First-principles data

Task: estimate the PBEsol on r²SCAN+rVV10 geometries result for an unsupported 2-cation-layer Hf0.5Zr0.5O2 (001) slab cleaved from the monoclinic P21/c phase (Hf/Zr alternating plane by plane, lateral cell relaxed, areas of the unrelaxed cut, unpassivated) (remark: not checked against measurements; the film left that phase as it relaxed, and what it became depends on the search).
Answer: surface excess energy per unit area relative to the parent crystal, averaged over both sides 0.797 J m⁻², total energy relative to the bulk m-phase (P21/c) 662.1 meV per cation and abs. face-to-face vacuum-level offset 0.00 eV

Task: estimate the HSE06 on r²SCAN+rVV10 geometries result for a freestanding (011)-oriented HfO2 thin film 6 cation layers thick, cut from the ferroelectric orthorhombic Pca2_1 phase (polar axis along c, clean surfaces) (remark: not checked against measurements; includes the effect of the field from its faces' net charge; it may have no barrier to the lower form; only metastable).
Answer: surface excess energy per unit area relative to the parent crystal, averaged over both sides 1.795 J m⁻² and total energy relative to the bulk m-phase (P21/c) 766.0 meV per cation

Q: What does r²SCAN on r²SCAN+rVV10 geometries give for a freestanding (101)-oriented ZrO2 thin film 8 cation layers thick, cut from the ferroelectric orthorhombic Pca2_1 phase (polar axis along c, under -1.5% biaxial strain, clean surfaces labeled by the as-cut polarization) (remark: not checked against measurements; the film left that phase as it relaxed, and what it became depends on the search)?
A: The slab excess energy over the equally strained bulk, divided by the combined area of both faces is 1.802 J m⁻², the energy above the unstrained bulk P21/c phase is 579.5 meV per cation and the electron potential energy in vacuum outside the positive polar surface minus that outside the negative one is 0.01 eV.